Calculations on the reaction WCl5 → WCl4* + Cl* (dissociative adsorption) on Ru(0001) surface, no adsorbates or surface termination groups (1.01 nm² surface cell) with transition-state theory on RPBE//r2SCAN+rVV10 (remark: r2SCAN+rVV10 missed its lab check on barriers) yield a log10 k (s⁻¹) for barrier crossing from the adsorbed state, 100 °C of 10.8, a log10 k (s⁻¹) for barrier crossing from the adsorbed state, 200 °C of 11.2, a log10 k (s⁻¹) for barrier crossing from the adsorbed state, 300 °C of 11.5 and a log10 k (s⁻¹) for barrier crossing from the adsorbed state, 400 °C of 11.7.
Calculations on the reaction SiCl2(g) + H* → SiHCl2* (insertion in a surface bond) at a surface Si atom on H-terminated Si(001)-(2×1) with one subsurface C atom directly below the reaction site (2.36 nm² surface cell) with transition-state theory on HSE06-D3(BJ)//r2SCAN+rVV10 (remark: not checked against measurements) yield a log10 k (s⁻¹) for barrier crossing from the adsorbed state, 800 °C of 9.7 and a log10 k (s⁻¹) for barrier crossing from the adsorbed state, 1000 °C of 10.1.
With transition-state theory on rev-vdW-DF2//r2SCAN+rVV10, we obtain for the reaction SiH2(g) → SiH2* (addition to dangling bonds; the Si atom bridges the two sites) at neighbouring atoms of two dimers in one row (bare Si and bare Si) on bare silicon (001) wafer surface, 2×1 reconstructed (2.36 nm² surface cell) (remark: r2SCAN+rVV10 missed its lab check on barriers; a lower path may exist; a state with two lone dangling bonds may have a lower, spin-polarized form) a log10 k (s⁻¹) for barrier crossing from the adsorbed state, 400 °C of 5.5, a log10 k (s⁻¹) for barrier crossing from the adsorbed state, 600 °C of 7.2, a log10 k (s⁻¹) for barrier crossing from the adsorbed state, 800 °C of 8.3 and a log10 k (s⁻¹) for barrier crossing from the adsorbed state, 1000 °C of 9.0.
With transition-state theory on RPBE//r2SCAN+rVV10, we obtain for the reaction O-HfBr3* + H2O → O-HfBr2(OH)* + HBr (co-reactant's ligand exchange; following O-H* + HfBr4 → O-HfBr3* + HBr; the grafted Hf is bonded to one O and one OH of the surface) on α-cristobalite SiO2(101) with 4.9 single silanols per nm² (1.63 nm² cell) (remark: r2SCAN+rVV10 missed its lab check on barriers; the products lie above the transition state) a log10 k (s⁻¹) for barrier crossing from the adsorbed state, 400 °C of 8.8.
Calculations on the etch step (*Ge)2(*SiH)GeF + HF(g) + H2O(g) → (*Ge)2GeF2 + *SiH2 + H2O(g) (HF breaking the Ge-Si dimer bond, with H2O as the proton's relay) on Si0.5Ge0.5(100)-(2×1), with one H on each dimer atom (1.22 nm² surface cell) with transition-state theory on HSE06-D3(BJ)//r2SCAN+rVV10 (remark: r2SCAN+rVV10 missed its lab check on barriers; one random arrangement of the alloy) yield a log10 k (k in s⁻¹) at 25 °C, starting from the adsorbed state of -13.1, a log10 k (k in s⁻¹) at 250 °C, starting from the adsorbed state of -2.5 and a log10 k (k in s⁻¹) at 600 °C, starting from the adsorbed state of 3.2.
With transition-state theory on HSE06-D3(BJ)//r2SCAN+rVV10, we obtain for the etch step *AlF + *N + HF(g) + H2O(g) → *AlF-F + *N-H + H2O(g) (HF splitting its H-F bond over AlF and N, with H2O as the proton's relay) on (10-10) face of AlN with one F adsorbed on each topmost Al site and one H on each topmost N site (0.93 nm² surface cell) (remark: not checked against measurements; the products lie above the transition state) a log₁₀ of the surface reaction rate constant k (s⁻¹) from the adsorbed state at 25 °C of -29.5, a log₁₀ of the surface reaction rate constant k (s⁻¹) from the adsorbed state at 250 °C of -12.4 and a log₁₀ of the surface reaction rate constant k (s⁻¹) from the adsorbed state at 600 °C of -3.3.
With transition-state theory on rev-vdW-DF2//r2SCAN+rVV10, we obtain for the reaction Hf(NEtMe)4 → Hf(NEtMe)3* + NEtMe* (dissociative adsorption) on bare β-Si3N4(0001) (1.50 nm² cell) (remark: r2SCAN+rVV10 missed its lab check on barriers) a log10 k (s⁻¹) for barrier crossing from the adsorbed state, 100 °C of -1.5, a log10 k (s⁻¹) for barrier crossing from the adsorbed state, 200 °C of 1.6, a log10 k (s⁻¹) for barrier crossing from the adsorbed state, 300 °C of 3.6 and a log10 k (s⁻¹) for barrier crossing from the adsorbed state, 400 °C of 5.0.
With transition-state theory on RPBE//r2SCAN+rVV10, we obtain for the reaction O-H* + ZrCl4 → O-ZrCl3* + HCl (first ligand exchange) on amorphous HfO2 with 6.7 OH per nm² (1.19 nm² cell) (remark: r2SCAN+rVV10 missed its lab check on barriers; one patch of a glass that a learned potential made; the saddle may be that of another motion) a log10 k (s⁻¹) for barrier crossing from the adsorbed state, 100 °C of 3.3, a log10 k (s⁻¹) for barrier crossing from the adsorbed state, 200 °C of 5.5, a log10 k (s⁻¹) for barrier crossing from the adsorbed state, 300 °C of 7.0 and a log10 k (s⁻¹) for barrier crossing from the adsorbed state, 400 °C of 8.0.
Calculations on the etch step (*Ge)2GeCl2 + Cl(g) → (*Ge)GeCl3 + *Ge• (Cl• breaking the Ge-Ge back bond; once the site has reacted with 1 Cl2) on germanium (100)-(2×1) with a single chlorine on each dimer atom (1.28 nm² surface cell) with transition-state theory on rev-vdW-DF2//r2SCAN+rVV10 (remark: r2SCAN+rVV10 missed its lab check on barriers; includes the strain of a crowded layer; semilocal DFT tends to lower or remove radicals' barriers; the path was followed in a higher electronic state) yield a log10 k (k in s⁻¹) at 25 °C, starting from the adsorbed state of 10.2, a log10 k (k in s⁻¹) at 250 °C, starting from the adsorbed state of 10.8 and a log10 k (k in s⁻¹) at 600 °C, starting from the adsorbed state of 11.1.
Calculations on the etch step *RhCl + *Cl → RhCl2(g) (the Rh is an adatom, and takes Cl from the terrace) on Cl-covered Rh(111) (1.0 Cl atoms per nm² on the terrace) (0.99 nm² surface cell) with transition-state theory on r2SCAN+rVV10 (remark: not checked against measurements; a higher saddle may lie on the way; r2SCAN+rVV10's magnetism here may be an artefact; the products lie above the transition state) yield a log10 of the rate coefficient for barrier crossing in s⁻¹ at 25 °C of 11.0, a log10 of the rate coefficient for barrier crossing in s⁻¹ at 250 °C of 11.7 and a log10 of the rate coefficient for barrier crossing in s⁻¹ at 600 °C of 12.1.
With transition-state theory on rev-vdW-DF2//r2SCAN+rVV10, we obtain for the reaction Pb (adatom) + Si (top layer) → Pb (top layer) + Si (adatom) (an adatom's exchange into the top layer) on biaxially strained (−3.0%) clean Si(001)-(2×1) (2.22 nm² surface cell) (remark: not checked against measurements; a structure isn't fully relaxed) a log10 of the rate coefficient for crossing the barrier, in s⁻¹, at 400 °C of 2.7, a log10 of the rate coefficient for crossing the barrier, in s⁻¹, at 600 °C of 5.1, a log10 of the rate coefficient for crossing the barrier, in s⁻¹, at 800 °C of 6.5 and a log10 of the rate coefficient for crossing the barrier, in s⁻¹, at 1000 °C of 7.5.
Calculations on the ligand transfer F* + Hhfac → hfac* + HF, which hands hfac to a top Hf atom (originally bonded to 6 F) on HfF4(-111) (1.78 nm² cell) with transition-state theory on rev-vdW-DF2//r2SCAN+rVV10 (remark: r2SCAN+rVV10 missed its lab check on barriers) yield a log10 k (k in s⁻¹) at 150 °C, starting from the adsorbed state of 5.6, a log10 k (k in s⁻¹) at 250 °C, starting from the adsorbed state of 6.9 and a log10 k (k in s⁻¹) at 350 °C, starting from the adsorbed state of 7.8.